Computed values

Within r2SCAN meta-GGA, a Pt atom occupying a Sn lattice site in Sn2Ru (No. 140) (substituted fraction x = 1/16) is found to have a DOS near E_F (about ±0.4 eV) of 0.607 states/eV per atom.

The (11-20) face of Fe2LaSi (No. 166) (8.1 Å thick film) was studied in optPBE-vdW, where its net spin moment equals 0.8 μ_B/atom.

A neutral C-on-N antisite in Y6C2N (No. 12) (periodic cell with 36 atoms) was studied in r2SCAN meta-GGA, where its average outward breathing displacement of the defect's nearest neighbours equals 0.019 Å and its greatest distance moved by any host atom equals 0.034 Å.

Within optPBE-vdW, a neutral Co-on-Al antisite in AlCoTa4 (No. 124) (periodic cell with 24 atoms) is found to have a DOS near E_F (about ±0.4 eV) of 0.961 states/eV per atom.

Within r²SCAN+SOC, MoW8 (No. 139) is found to have a DOS near E_F (about ±0.2 eV) of 0.386 states/eV per atom.

A neutral Ge vacancy defect (next to 1 Ge and 4 Mn) in ZnMn3La2Ge4 (No. 115) (30-atom supercell, referenced to the pure elements) was studied in PET-OMat-S (machine-learned potential), where its E_form equals 2.9 eV.

Within sX-LDA, the (100) face of Al3Ir (No. 62) (10.6 Å thick film) is found to have an E_vac − E_F of 5.0 eV.

Mo6W3NbTa2 (No. 71) was studied in HSE06 hybrid DFT (remark: doubtful: it includes the strain energy of another functional's geometry), where its enthalpy of formation equals -0.1 eV atom⁻¹.

Within MACE-MPA-0 (machine-learned potential), the neutral B interstitial in Rh2MnZr (No. 123) (32-atom supercell, referenced to the pure elements) (remark: not the ground state) is found to have an E_form of 0.6 eV.

A Ta atom occupying an In lattice site in φ-In2Ag (substituted fraction x = 1/16) was studied in r²SCAN+SOC, where its DOS near E_F (about ±0.4 eV) equals 0.433 states/eV per atom.

Within r²SCAN+rVV10, the (001) surface of TaPt3Ni (C2/c) (8.9 Å film) is found to have a surface energy σ of 2.5 J/m².

A Li atom occupying a Zn lattice site in ZnIr3W2 (No. 123) (substituted fraction x = 1/4) was studied in r2SCAN meta-GGA, where its DOS near E_F (about ±0.4 eV) equals 0.481 states/eV per atom.

A Hf atom occupying a Ta lattice site (site 3 of 3) in VTiTa3C5 (No. 160) (substituted fraction x = 1/12) was studied in r²SCAN+SOC (remark: doubtful: the cells may differ in a second way, such as a distortion that only some of them made, so their differences needn't come from the stated change), where its energy of substitution equals -0.8 eV.

Within TM, a neutral Lu vacancy defect in LuH2O2Cl (No. 11) (periodic cell with 24 atoms) is found to have a total spin magnetic moment of the cell of 3 μB and a largest local magnetic moment (spin contribution) of 0.941 μB.

The (110) face of zinc blende InP (18.7 Å thick film) was studied in r2SCAN meta-GGA, where its ionisation energy equals 5.4 eV. Experimentally, it has an ionisation energy of 5.68 eV (single crystal, (110) face, photoelectric threshold).

Within r²SCAN+D3(BJ)-ATM, the (010) surface of K2Ti2O5 (C2/m) (7.5 Å film) (remark: doubtful: it includes the strain energy of another functional's geometry) is found to have a surface energy σ of 0.7 J/m².

Within r2SCAN meta-GGA, the (110) face of Ni2ZrMg (No. 225) (4.4 Å thick film) is found to have a DOS near E_F (about ±0.2 eV) of 0.893 states/eV per atom.

Cs4Se2TeS3 (No. 1) was studied in GGA-PBEsol, where its enthalpy of formation equals -0.8 eV atom⁻¹.

Within BEEF-vdW, a Be atom occupying an As lattice site in Cu3AsS4 (No. 215) (substituted fraction x = 1/4) is found to have a DOS near E_F (about ±0.4 eV) of 0.490 states/eV per atom.

Within DFT-LDA, the (11-20) face of Al2C (No. 164) (4.6 Å thick film) is found to have an E_vac − E_F of 4.9 eV.

Within r²SCAN+SOC, Y4GeBi2Te (No. 10) is found to have a DOS near E_F (about ±0.4 eV) of 0.195 states/eV per atom.

hexagonal close-packed Ti was studied in GGA-PBEsol, where its DOS near E_F (about ±0.4 eV) equals 1.317 states/eV per atom.

Within PBEsol+SOC, a neutral Al vacancy defect in AlMnSi (No. 62) (periodic cell with 24 atoms) (remark: doubtful: the moment doesn't fit the electron count, so bands are partly filled on this k-mesh) is found to have a total spin magnetic moment of the cell of 2.873 μB, a largest local magnetic moment (spin contribution) of 0.831 μB and a largest absolute orbital contribution to an atom's magnetic moment of 0.024 μB.

The (100) face of NiBaGe (No. 62) (8.8 Å thick film) was studied in r2SCAN meta-GGA, where its E_vac − E_F equals 2.9 eV.

A Fe atom occupying a Rh lattice site in Co2RhTi (No. 123) (substituted fraction x = 1/8) was studied in r²SCAN+rVV10 (remark: doubtful: the cells may be in different spin or electronic states, so their differences needn't come from the stated change), where its energy of substitution equals -2.5 eV.

Within GGA-PBEsol, Co3TaTi2 (No. 74) (remark: without LO-TO splitting) is found to have an ω_max(Γ) of 316 1/cm.

Within GGA-PBEsol, Pb3ZnCa5 (No. 193) is found to have a DOS near E_F (about ±0.4 eV) of 0.597 states/eV per atom.

Within GGA-PBEsol, CuTi4Si4 (No. 12) is found to have a DOS near E_F (about ±0.2 eV) of 0.502 states/eV per atom, an isotropic shear modulus μ (Hill approximation) of 98.10 GPa, a Young's modulus (Voigt–Reuss–Hill average) of 243.6 GPa, a Poisson's ratio (Voigt–Reuss–Hill average) of 0.241, a polycrystalline P-wave velocity of 7.780 km s⁻¹ and an aggregate shear-wave velocity V_S of 4.543 km s⁻¹.

A Br atom occupying an O lattice site in CdI2-type NiO2 (with 16.7% bromine) was studied in HSE06+D3(BJ) (remark: doubtful), where its computed largest spacing between adjacent energy levels near the Fermi level equals 0.712 eV.

Within r²SCAN+rVV10, Ti2SiMoC4 (No. 156) is found to have a DOS near E_F (about ±0.4 eV) of 0.372 states/eV per atom.

Within GGA-PBEsol, GaCdAgTe3 (No. 8) is found to have an enthalpy of formation of -0.3 eV atom⁻¹.

Within GGA-PBEsol, the (10-11) face of Mn3Cr2V4 (No. 164) (12.6 Å thick film) is found to have a DOS near E_F (about ±0.2 eV) of 0.860 states/eV per atom.